Computed values

Task: estimate the B3LYP-D4/C-PCM with 12 explicit outer waters result for the water-solvated [CeF3(OH)(H2O)3] complex (spin singlet, pentagonal-bipyramidal coordination).
Answer: average cerium–fluorine bond length 2.174 Å, mean cerium–oxygen distance for coordinated OH⁻ 2.194 Å, mean bond length ⟨Ce–O$_{w}$⟩ 2.507 Å, number of H-bonds donated by the solute to the outer waters 7 and number of solute–outer water hydrogen bonds with the solute as acceptor 4